Computed values

r²SCAN run on Pt2SrGe2 (space group P4/nmm, tetragonal) finished: ħω_p (intraband, unscreened) = 4.89 eV, smallest principal Drude plasma energy ħω_p = 2.83 eV, lowest plasmon frequency = 14.34 eV, quasi-static Q_LSPR (−ε_1/ε_2) at 633 nm = 0.86, solar absorptance of an opaque sample = 35 %, fraction of daylight transmitted by a 10-nm-thick film = 39 %
r²SCAN run on LaAu5Si2 (space group Immm) finished: ħω_p (intraband, unscreened) = 4.76 eV, smallest principal Drude plasma energy ħω_p = 4.54 eV, lowest plasmon frequency = 12.03 eV, quasi-static Q_LSPR (−ε_1/ε_2) at 633 nm = 0.18, solar absorptance of an opaque sample = 43 %, fraction of daylight transmitted by a 10-nm-thick film = 31 %
r²SCAN run on PtRh2RuLa6 (space group R3, rhombohedral) finished: ħω_p (intraband, unscreened) = 2.38 eV, smallest principal Drude plasma energy ħω_p = 2.26 eV, lowest plasmon frequency = 10.17 eV, solar absorptance of an opaque sample = 46 %, fraction of daylight transmitted by a 10-nm-thick film = 25 %, width of the energy range where the principal components of Re ε differ in sign = 0.00 eV
r²SCAN run on Mn2ZnSe4 (space group Fd-3m, cubic) finished: ħω_p (intraband, unscreened) = 2.35 eV, solar absorptance of an opaque sample = 62 %, fraction of daylight transmitted by a 10-nm-thick film = 64 %, ⟨ε_2^inter⟩ (800–2500 nm) = 16
r²SCAN run on Al2Ni6Er3 (space group Im-3m, cubic) finished: ħω_p (intraband, unscreened) = 2.38 eV, lowest plasmon frequency = 14.11 eV, quasi-static Q_LSPR (−ε_1/ε_2) at 633 nm = 0.32, solar absorptance of an opaque sample = 39 %, fraction of daylight transmitted by a 10-nm-thick film = 21 %, ⟨ε_2^inter⟩ (800–2500 nm) = 45
r²SCAN run on Sc4CSeS2 (space group P2/m, monoclinic) finished: ħω_p (intraband, unscreened) = 3.32 eV, smallest principal Drude plasma energy ħω_p = 2.68 eV, lowest plasmon frequency = 18.94 eV, solar absorptance of an opaque sample = 61 %, fraction of daylight transmitted by a 10-nm-thick film = 56 %, width of the energy range where the principal components of Re ε differ in sign = 0.23 eV
r²SCAN run on Mn2Ti3Hf (space group P4/mmm, tetragonal) finished: ħω_p (intraband, unscreened) = 4.46 eV, smallest principal Drude plasma energy ħω_p = 2.75 eV, lowest plasmon frequency = 17.55 eV, quasi-static Q_LSPR (−ε_1/ε_2) at 633 nm = 0.05, solar absorptance of an opaque sample = 41 %, fraction of daylight transmitted by a 10-nm-thick film = 33 %
r²SCAN run on Sn5In5Ca2 (space group P-1, triclinic) finished: ħω_p (intraband, unscreened) = 4.90 eV, smallest principal Drude plasma energy ħω_p = 4.13 eV, lowest plasmon frequency = 12.17 eV, quasi-static Q_LSPR (−ε_1/ε_2) at 633 nm = 0.95, solar absorptance of an opaque sample = 22 %, fraction of daylight transmitted by a 10-nm-thick film = 18 %